Calculations on an Ir-on-Si substitution in quartz (SiO2) (space group P3_221, trigonal) (charge -3, spin 1, about C1 symmetry, nucleus: O with 1 Si at 1.69 Å and 1 Ir at 1.91 Å, part of the defect, 1.91 Å from the atom with the most spin) with DD-PBE0 on HSE06 geometries (remark: the ground state is unsure; the sign means little, as η is near 1) yield a ¹⁷O NQCC of -6.88 MHz.